According to r2SCAN+rVV10, CoCl$_2$ (space group P$\bar{3}$m1) has a bulk modulus of 30 GPa. As measured, CoCl2 (R-3m) has a bulk modulus of 22.9 GPa.

At the GGA-PBEsol level, CaFeRhP$_2$ (space group C2) (remark: doubtful: it relaxed to a cell whose proportions differ from the given one's by over 8%) shows a formation energy of -1.00 eV per atom.

According to MACE-MPA-0 (machine-learned potential), BaCa$_3$Rh$_6$Cu$_2$ (space group R3m) has a bulk modulus of 95 GPa.

According to r²SCAN, Mo$_4$Cu$_3$ (space group Fmmm) (uniaxial [001] strain of +3.6%, laterally clamped) (remark: doubtful) has an energy relative to the unstrained cell of 15.29 meV/atom.

At the DFT-LDA level, Cr$_4$Mo (space group R$\bar{3}$m) (lattice parameters set to V$_4$Mo values) shows a theoretical band gap of 0.00 eV.

At the PET-OMat-S (machine-learned potential) level, GaAl$_4$P$_4$As (space group R3m) shows a volume of 21.4 Å³ per atom.

According to GGA-PBEsol, Sc$_3$Fe$_2$RuSi$_3$ (space group Amm2) (-3.6% equibiaxial strain in (001)) has a lattice constant a of 3.261 Å, a lattice constant b of 11.03 Å, a lattice constant c of 6.917 Å, a density of 5.763 g/cm³, a mean distance to the nearest neighbour of 2.433 Å and a shortest distance from Sc to its first shell of neighbours of 2.594 Å.

According to HSE, BaPbNCl (space group Pmm2) has a theoretical band gap of 0.00 eV.

According to r²SCAN, RuPt2AgIr4 (space group R-3m) has a density of 18.67 g/cm³, a mean distance to the nearest neighbour of 2.669 Å, a lattice constant a of 4.407 Å, a lattice constant c of 21.70 Å and a mean distance from the Ir site to its 8 nearest neighbours of 2.704 Å.

At the HSE level, NaUSe$_4$ (space group R$\bar{3}$m) (remark: doubtful: this method may have relaxed the cell to another structure than the given one) shows a density of states within about 0.2 eV of the Fermi level of 0.666 states/eV per atom.

According to HSEsol, Y$_2$ScGaN$_4$ (space group Pmm2) has a theoretical band gap of 1.53 eV.

According to WC, FeRh$_2$In (space group P4/mmm) has a density of states within about 0.2 eV of the Fermi level of 0.819 states/eV per atom, a mean Fermi velocity of 2.320 10⁵ m/s, a spin polarisation near the Fermi level of -68.89 %, a largest spin moment on one atom of 3.107 μB, a magnetocrystalline anisotropy (positive for an easy axis) of -0.150 meV/atom and a magnetocrystalline anisotropy per volume (positive for an easy axis) of -1.647 MJ/m³.

According to rigid-ion Morse (force field), Sc$_2$MnZrO$_6$ (space group R3) (remark: without LO-TO splitting) has a highest zone-center phonon frequency of 775 cm⁻¹.

According to r²SCAN, Sn$_4$Si$_3$Ge (space group P3m1) (-0.75% equibiaxial strain in (0001)) has an energy relative to the unstrained cell of 1.548 meV/atom and a mean in-plane stress, positive in tension of -1.143 GPa.

According to PBEsol+DMFT, Co$_2$PdNi$_6$ (space group C2/m) has a largest lasting moment of a d shell in the paramagnet of 1.496 μB, a largest instantaneous moment of a d shell of 1.831 μB and a mass enhancement of the quasiparticles of 3.336.

According to PET-OMat-S (machine-learned potential), Fe3Te4 (space group C2/m) (remark: not the ground state) has a lowest optical phonon at the zone centre (negative if imaginary) of 84.19 cm⁻¹.

According to OFR2, Ca$_2$MgRhO$_6$ (space group R$\bar{3}$) (-3.6% equibiaxial strain in (0001)) (remark: not the ground state) has a net magnetic moment of 0.00 μB per atom.

At the GGA-PBEsol level, Sr$_2$LaNbO$_6$ (space group C2/m) shows a transverse speed of sound in a polycrystal of 2.880 km/s and an elastic Debye temperature of 391.2 K.

At the GGA-PBEsol level, LaZrN$_2$ (space group R$\bar{3}$m) (+2.25% equibiaxial strain in (0001)) shows a density of states within about 0.2 eV of the Fermi level of 0.264 states/eV per atom, a mean Fermi velocity of 7.510 10⁵ m/s, an energy relative to the unstrained cell of 13.73 meV/atom and a mean in-plane stress, positive in tension of 6.770 GPa.

According to r²SCAN, La$_3$Au$_3$Bi$_2$AsH$_3$ (space group R3) has a bulk modulus of 71 GPa.

At the GGA-PBEsol level, W2CoAg4Cu (space group P4/mmm) (on the lattice of W2CoPt4Cu) shows a net magnetic moment of 0.57 μB per atom.

According to rVV10, C$_{15}$H$_{30}$InN$_3$O$_3$S$_3$ (space group P$\bar{1}$) (pressurized to 1.5 GPa) has a theoretical smallest direct gap of 3.279 eV.

At the HSE level, CsLaSTe (space group R3m) shows a lattice constant a of 4.516 Å, a lattice constant c of 25.58 Å, a density of 4.757 g/cm³, a mean distance to the nearest neighbour of 3.193 Å, a shortest distance from La to its first shell of neighbours of 2.945 Å and a longest distance from La to its first shell of neighbours of 3.226 Å.

According to HSEsol, Gd$_3$S$_2$F$_4$ (space group I4/mmm) (-1.5% strain applied along the [001] axis) has a net magnetic moment of 2.34 μB per atom.

At the GGA-PBEsol level, 6H-SiC (space group P6$_3$mc) (applied [1$\bar{1}$00]–[11$\bar{2}$0] shear of +2.25%) shows a theoretical band gap of 1.70 eV. Experimentally, unstrained SiC (6H, P63mc) has a band gap of 3.0 eV (298 K).

According to MACE-MPA-0 (machine-learned potential), Y$_3$NiAg$_2$ (space group P4/mmm) has a formation energy of -0.35 eV per atom.

At the MS0 level, SrPtGa2Si (space group I4mm) (at 10 GPa) shows a density of states within about 0.2 eV of the Fermi level of 0.355 states/eV per atom.

According to r²SCAN, L12 TiPd$_3$ (-2% equibiaxial strain in (111)) has a density of states within about 0.2 eV of the Fermi level of 0.472 states/eV per atom, a mean Fermi velocity of 2.363 10⁵ m/s, an energy relative to the unstrained cell of 16.16 meV/atom and a mean in-plane stress, positive in tension of -9.012 GPa.

At the PET-OMat-S (machine-learned potential) level, Ba$_2$ZnAsBi (space group Cmc2$_1$) shows a volume of 35.7 Å³ per atom.

According to HSE, InBN$_2$ (space group P3m1) (lattice parameters set to GaBN$_2$ values) has a theoretical smallest direct gap of 2.890 eV.

According to MACE-MPA-0 (machine-learned potential), CdZr$_3$S (space group Cmcm) has a volume of 21.1 Å³ per atom.

According to DFT-LDA, CoAgCuAl (space group Pmmm) (lattice parameters set to PtAgCuAl values) has a net magnetic moment of 0.00 μB per atom.